formula & case & functional & remark & result \\
\hline
amorphous phase of In-Ga-Zn-O with 1:1:2 cation stoichiometry & In atom (neighbours O at 2.05, 2.07, 2.17, 2.27 and 2.42 Å; nearest metal Zn at 3.10 Å; 3.54 Å from the defect) at an O vacancy (charge +2; the missing O was bonded to 1 In, 1 Ga and 2 Zn; nearest metals Zn at 1.8 Å, In at 2.3 Å, Zn at 2.5 Å, Zn at 3.0 Å and Ga at 3.1 Å) & r²SCAN & such values missed their lab check, which had only other elements; a learned potential made the glass; includes a lasting rearrangement of the glass; the sign means little, as η is near 1 & ¹¹⁵In nuclear quadrupole coupling constant (C_Q) -380 MHz; EFG asymmetry parameter η 0.93 \\
amorphous phase of In-Ga-Zn-O with 4:1:1 cation stoichiometry & In atom (bonded to 5 O; 2.98 Å from the defect) at interstitial H (charge +1; as a hydroxyl; nearest metals In at 2.7 Å, Ga at 2.7 Å, In at 2.7 Å, In at 2.8 Å and In at 2.9 Å) & HSE06 on r2SCAN geometries & such values missed their lab check, which had only other elements; a learned potential made the glass & ¹¹⁵In nuclear quadrupole coupling constant (C_Q) -306 MHz \\
amorphous ternary oxide containing indium and gallium in a mole ratio of 2 to 1 & In atom (bonded to 5 O at 2.06 to 2.20 Å), quenched structure 2, no defects & r²SCAN & such values missed their lab check, which had only other elements; a learned potential made the glass & ¹¹⁵In nuclear quadrupole coupling constant (C_Q) 177 MHz; EFG asymmetry parameter η 0.56 \\
amorphous phase of In-Ga-Zn-O with 1:2:1 cation stoichiometry & In atom (bonded to 5 O and 1 H; to 6 O without the defect; 1.92 Å from the defect) at interstitial H (charge -1; as H on metal; nearest metals Zn at 1.6 Å, In at 1.9 Å, Ga at 2.8 Å, In at 2.9 Å and In at 2.9 Å) & r²SCAN & such values missed their lab check, which had only other elements; a learned potential made the glass; usually not the lowest form at this charge & ¹¹⁵In nuclear quadrupole coupling constant (C_Q) 109 MHz; EFG asymmetry parameter η 0.83 \\
amorphous In-Ga-Zn oxide (In:Ga:Zn = 3:1:2) & In atom (bonded to 6 O at 2.14 to 2.24 Å), defect-free, quenched sample 2 & HSE06 on r2SCAN geometries & such values missed their lab check, which had only other elements; a learned potential made the glass & ¹¹⁵In nuclear quadrupole coupling constant (C_Q) 145 MHz \\
reduced-density amorphous InGaZnO$_{4}$ (ρ = 4.75 g cm⁻³) & In atom (bonded to 4 O; to 5 O without the defect; 2.28 Å from the defect) at an O vacancy (charge +2; the missing O was bonded to 2 In and 2 Zn; nearest metals Zn at 1.9 Å, Zn at 2.3 Å, In at 2.3 Å, In at 3.0 Å and Zn at 3.3 Å) & LAK on r2SCAN geometries & such values missed their lab check, which had only other elements; a learned potential made the glass; the structure isn't a minimum in HSE06; includes a lasting rearrangement of the glass & ¹¹⁵In nuclear quadrupole coupling constant (C_Q) -178 MHz \\
amorphous phase of In-Ga-Zn-O with 5:1:3 cation stoichiometry & In atom (bonded to 5 O at 2.04 to 2.40 Å), quenched structure 4, no defects & HSE06 on r2SCAN geometries & such values missed their lab check, which had only other elements; a learned potential made the glass & ¹¹⁵In nuclear quadrupole coupling constant (C_Q) -312 MHz \\
amorphous ternary oxide containing indium and zinc in a mole ratio of 1 to 2 & In atom (bonded to 5 O; to 6 O without the defect; 2.33 Å from the defect) at an O vacancy (charge 0; the missing O was bonded to 3 In and 1 Zn; nearest metals In at 1.2 Å, Zn at 2.1 Å, In at 2.3 Å, In at 3.1 Å and In at 3.2 Å) & LAK on r2SCAN geometries & such values missed their lab check, which had only other elements; a learned potential made the glass; the structure isn't a minimum in HSE06 & ¹¹⁵In nuclear quadrupole coupling constant (C_Q) -229 MHz \\
amorphous phase of In-Ga-Zn-O with 2:2:1 cation stoichiometry & In atom (bonded to 6 O at 2.13 to 2.35 Å), quenched structure 3, no defects & r2SCAN with semicore states & such values missed their lab check, which had only other elements; a learned potential made the glass & ¹¹⁵In nuclear quadrupole coupling constant (C_Q) 155 MHz \\
amorphous In-Ga-Zn oxide (In:Ga:Zn = 3:1:1) & In atom (bonded to 6 O at 2.11 to 2.29 Å), defect-free, quenched sample 4 & HSE06 on r2SCAN geometries & such values missed their lab check, which had only other elements; a learned potential made the glass & ¹¹⁵In nuclear quadrupole coupling constant (C_Q) 138 MHz \\
amorphous ternary oxide containing indium and zinc in a mole ratio of 1 to 3 & In atom (bonded to 5 O; 2.57 Å from the defect) at an O vacancy (charge +2; the missing O was bonded to 2 In and 2 Zn; nearest metals Zn at 1.8 Å, Zn at 2.4 Å, In at 2.6 Å, Zn at 2.6 Å and In at 2.7 Å) & LAK on r2SCAN geometries & such values missed their lab check, which had only other elements; a learned potential made the glass; the sign means little, as η is near 1 & ¹¹⁵In nuclear quadrupole coupling constant (C_Q) 121 MHz \\
amorphous phase of In-Ga-Zn-O with 1:3:6 cation stoichiometry & In atom (bonded to 5 O; 2.89 Å from the defect) at interstitial H (charge +1; as a hydroxyl; nearest metals Ga at 2.4 Å, Zn at 2.4 Å, Ga at 2.6 Å, In at 2.9 Å and Ga at 3.1 Å) & r²SCAN & such values missed their lab check, which had only other elements; a learned potential made the glass & ¹¹⁵In nuclear quadrupole coupling constant (C_Q) 173 MHz; EFG asymmetry parameter η 0.83 \\
amorphous phase of In-Ga-Zn-O with 4:2:3 cation stoichiometry & In atom (bonded to 5 O; 2.97 Å from the defect) at an O vacancy (charge 0; the missing O was bonded to 1 In and 2 Ga; nearest metals Ga at 1.5 Å, In at 1.7 Å, Ga at 2.9 Å, In at 3.0 Å and Zn at 3.2 Å) & LAK on r2SCAN geometries & such values missed their lab check, which had only other elements; a learned potential made the glass & ¹¹⁵In nuclear quadrupole coupling constant (C_Q) -107 MHz \\
a-In$_{2}$O$_{3}$ & In atom (bonded to 6 O; 3.97 Å from the defect) at an O vacancy holding two H (charge 0; as two H on metals; the missing O was bonded to 4 In; nearest metals In at 2.0 Å, In at 2.2 Å, In at 2.3 Å, In at 2.6 Å and In at 3.7 Å) & HSE06 on r2SCAN geometries & such values missed their lab check, which had only other elements; a learned potential made the glass & ¹¹⁵In nuclear quadrupole coupling constant (C_Q) -123 MHz \\
amorphous ternary oxide containing indium and gallium in a mole ratio of 1 to 2 & In atom (bonded to 5 O at 2.09 to 2.18 Å), quenched structure 1, no defects & HSE06 on r2SCAN geometries & such values missed their lab check, which had only other elements; a learned potential made the glass & ¹¹⁵In nuclear quadrupole coupling constant (C_Q) 221 MHz \\
amorphous phase of In-Ga-Zn-O with 2:1:1 cation stoichiometry & In atom (bonded to 5 O at 2.03 to 2.38 Å), quenched structure 1, no defects & LAK on r2SCAN geometries & such values missed their lab check, which had only other elements; a learned potential made the glass & ¹¹⁵In nuclear quadrupole coupling constant (C_Q) -230 MHz \\
amorphous In-Ga-Zn oxide (In:Ga:Zn = 10:1:1) & In atom (bonded to 5 O; 3.34 Å from the defect) at an O vacancy holding one H (charge -1; as H on metal; the missing O was bonded to 4 In; nearest metals In at 1.7 Å, In at 1.9 Å, In at 2.2 Å, In at 3.1 Å and In at 3.7 Å) & HSE06 on r2SCAN geometries & such values missed their lab check, which had only other elements; a learned potential made the glass; it may ionize in a larger cell; metals trap two of the electrons, and in HSE06 such forms are almost never as stable as charge +1 & ¹¹⁵In nuclear quadrupole coupling constant (C_Q) -226 MHz \\
amorphous In-Ga-Zn oxide (In:Ga:Zn = 2:3:1) & In atom (with a share of the trapped electrons; neighbours O at 2.11, 2.16 and 2.21 Å; nearest metal Ga at 2.68 Å; 3.5 Å from the defect) at interstitial H (charge -1; as a hydroxyl; nearest metals Ga at 2.4 Å, In at 2.6 Å, Ga at 2.6 Å, In at 3.0 Å and Zn at 3.1 Å) & r²SCAN & such values missed their lab check, which had only other elements; a learned potential made the glass; metals trap two of the electrons, and in HSE06 such forms are almost never as stable as charge +1 & ¹¹⁵In nuclear quadrupole coupling constant (C_Q) -341 MHz; EFG asymmetry parameter η 0.59 \\
amorphous In-Zn oxide (In:Zn = 5:1) & In atom (neighbours O at 2.03, 2.15, 2.16, 2.31 and 2.36 Å; H at 1.82 Å; nearest metal Zn at 2.98 Å; 1.82 Å from the defect) at interstitial H (charge -1; as H on metal; nearest metals In at 1.8 Å, In at 2.6 Å, In at 2.7 Å, In at 3.0 Å and In at 3.1 Å) & HSE06 on r2SCAN geometries & such values missed their lab check, which had only other elements; a learned potential made the glass; usually not the lowest form at this charge & ¹¹⁵In nuclear quadrupole coupling constant (C_Q) 228 MHz; EFG asymmetry parameter η 0.61 \\
amorphous ternary oxide containing indium and zinc in a mole ratio of 1 to 1 & In atom (bonded to 7 O; to 6 O without the defect; 2.81 Å from the defect) at interstitial H (charge -1; as a hydroxyl; nearest metals Zn at 2.4 Å, Zn at 2.5 Å, In at 2.5 Å, In at 2.6 Å and In at 2.7 Å) & r²SCAN & such values missed their lab check, which had only other elements; a learned potential made the glass; it may ionize in a larger cell; metals trap two of the electrons, and in HSE06 such forms are almost never as stable as charge +1; includes a lasting rearrangement of the glass & ¹¹⁵In nuclear quadrupole coupling constant (C_Q) -126 MHz; EFG asymmetry parameter η 0.89 \\
amorphous ternary oxide containing indium and zinc in a mole ratio of 2 to 1 & In atom (bonded to 6 O; 3.94 Å from the defect) at interstitial H (charge +1; as a hydroxyl; nearest metals In at 2.6 Å, Zn at 2.6 Å, In at 2.7 Å, In at 3.1 Å and In at 3.2 Å) & LAK on r2SCAN geometries & such values missed their lab check, which had only other elements; a learned potential made the glass; includes a lasting rearrangement of the glass; the sign means little, as η is near 1 & ¹¹⁵In nuclear quadrupole coupling constant (C_Q) -179 MHz \\
amorphous ternary oxide containing indium and gallium in a mole ratio of 1 to 5 & In atom (bonded to 4 O; to 5 O without the defect; 3.18 Å from the defect) at an O vacancy holding two H (charge +2; as one H on metal and a hydroxyl; the missing O was bonded to 1 In and 3 Ga; nearest metals Ga at 1.9 Å, Ga at 2.2 Å, Ga at 2.3 Å, In at 2.5 Å and Ga at 3.6 Å) & LAK on r2SCAN geometries & such values missed their lab check, which had only other elements; a learned potential made the glass & ¹¹⁵In nuclear quadrupole coupling constant (C_Q) 154 MHz \\
amorphous phase of In-Ga-Zn-O with 5:1:6 cation stoichiometry & In atom (bonded to 5 O at 2.07 to 2.23 Å), quenched structure 1, no defects & HSE06 on r2SCAN geometries & such values missed their lab check, which had only other elements; a learned potential made the glass; the sign means little, as η is near 1 & ¹¹⁵In nuclear quadrupole coupling constant (C_Q) 226 MHz \\
amorphous phase of In-Ga-Zn-O with 1:1:4 cation stoichiometry & In atom (bonded to 6 O at 2.16 to 2.36 Å), quenched structure 4, no defects & r2SCAN with semicore states & such values missed their lab check, which had only other elements; a learned potential made the glass & ¹¹⁵In nuclear quadrupole coupling constant (C_Q) 204 MHz \\